DFT results

GeNiPdSi [Pmn21, #31], (100) slab, 8.4 Å slab; r2SCAN (remark: doubtful: it includes the strain energy of another functional's geometry); surface energy σ: 1.41 J/m2
Bi2FeAlO6 (bismuth iron aluminum oxide) [R3, #146]; PBEsol+U (remark: not the ground state); largest local magnetic moment (spin contribution): 4.146 μ_B
GaAl7P8 (gallium aluminum phosphide) [Pm, #6]; r2SCAN; length of lattice vector a: 6.353 Å; unit cell dimension b: 7.727 Å; cell parameter along the c axis: 6.692 Å
Mg3ZnO4 (magnesium zinc oxide) [Cmmm, #65]; PBE; calculated E_gap: 3.20 eV
Hf2TiSe6 (hafnium titanium selenide) [R-3, #148]; LDA; calculated E_gap: 0.00 eV
Pb3S2Se2Sr [R-3m, #166], Ba_Sr, 1 out of 4; HSE06; calculated widest DOS gap near the Fermi level E_F: 1.250 eV; calculated electronic gap between occupied and empty levels: 1.250 eV
GeSi2Sn [P3m1, #156]; GFN1-xTB (tight binding); volume: 25.1 A^3/atom
BiSbSe3 [R3m, #160], two-dimensional crystal, 2-layer slab; HSE06 (remark: doubtful); IP: 5.70 eV
In2Al2BAs5 [Cm], (010) surface, 6.0 Å film; PBEsol; mean NN distance: 2.338 Å; geometric slab thickness excluding atomic radii: 4.790 Å; minimum nearest-neighbour distance: 2.034 Å
CN2Nb3 [Immm, #71]; PBE; volume: 11.0 A^3/atom
CsSbF6 [R-3], (11-20) surface, 4.1 Å film; PBE; IP: 9.27 eV
Fe-Pt-Ni compound Fe2Pt3Ni3 [Pmm2, #25]; EAM (force field); bulk modulus B: 189 GPa
HfTiS4 (hafnium titanium sulfide) [P2/m, #10], two-dimensional crystal, thickness 1 layer; LDA (remark: doubtful); electron band mass: 0.35 m₀
Ti-Mo-Co-Au compound TiMoCoAu [P4mm, #99], (110) slab, 6.7 Å slab; PBE; mean NN distance: 2.545 Å; geometric slab thickness excluding atomic radii: 4.676 Å; minimum nearest-neighbour distance: 2.393 Å
TaWC (tantalum tungsten carbide) [P3m1, #156]; r2SCAN+SOC; electronic density of states near the Fermi level (within about 0.4 eV): 0.343 states/eV per atom
α-CuInSe2, (110) slab, 6.1 Å slab; PBEsol; mean NN distance: 2.399 Å; geometric slab thickness excluding atomic radii: 4.498 Å; minimum nearest-neighbour distance: 2.321 Å
NaGaO2 (sodium gallium oxide), two-dimensional crystal; PBE (remark: doubtful); IP: 1.80 eV
Mg-La-Tl-Ga compound Mg3La3TlGa2 [P3, #143]; PBE; length of lattice vector a: 7.707 Å; cell parameter along the c axis: 4.701 Å
MoS5SeTe2W3 [Pm, #6]; r2SCAN+D3(BJ); mean bond length at the S site for 3-fold coordination: 2.411 Å; mean bond length at the Se site for 3-fold coordination: 2.530 Å
Pd-Au-Sn compound PdAuSn8 [C222, #21]; PBEsol; length of lattice vector a: 6.463 Å; unit cell dimension b: 11.51 Å; cell parameter along the c axis: 6.499 Å; theoretical density: 8.608 g/cm³; mean NN distance: 2.794 Å; minimum nearest-neighbour distance: 2.782 Å
InGaSe2 (indium gallium selenide), two-dimensional crystal; PBEsol; electron band mass: 0.15 m₀
CdZnS2 [P3m1]; PBE; length of lattice vector a: 4.002 Å; cell parameter along the c axis: 6.616 Å
TiCrSb2 (titanium chromium antimonide) [P-3m1, #164], (10-10) slab, 14.0 Å slab; LDA; electronic density of states near the Fermi level (within about 0.2 eV): 0.641 states/eV per atom; spin polarisation in the vicinity of the Fermi level: 9.63 %; largest local magnetic moment (spin contribution): 2.744 μ_B
Ti2HfCN2 [P-3m1]; PBEsol (remark: without LO-TO splitting); highest phonon wavenumber at q = 0 (without LO–TO splitting): 626 1/cm
CdSeSnTe [R3m, #160], (11-20) slab, 8.7 Å slab; PBE; mean NN distance: 2.717 Å; geometric slab thickness excluding atomic radii: 7.689 Å; minimum nearest-neighbour distance: 2.630 Å
Ge2PbSi [Cm, #8]; PET-OMAD-S (machine-learned potential); ΔH_f: 0.20 eV per atom
YPaO4 (yttrium protactinium oxide) [I41/amd, #141], (110) slab, 7.5 Å slab; optB86b-vdW (remark: doubtful: it includes the strain energy of another functional's geometry); surface energy σ: 1.50 J/m2
AsCa2H [P4/mmm, #123]; PBEsol; volume: 21.3 A^3/atom
Co-Cu compound CoCu5 [P2/m, #10], (001) slab, 12.4 Å slab; MEAM (force field); surface energy σ: 1.19 J/m2
Sc3TaO7 (scandium tantalum oxide) [C2221, #20]; r2SCAN; ΔH_f: -3.59 eV per atom
Hf2SnS3Se3, sheet; LAK; electron affinity: 5.21 eV
B2 NiAl [Pm-3m], (110) surface, 10.2 Å film; r2SCAN; calculated E_gap: 0.00 eV [lab value: bulk NiAl (CsCl structure, Pm-3m): band gap = 0 eV (metallic, no gap)]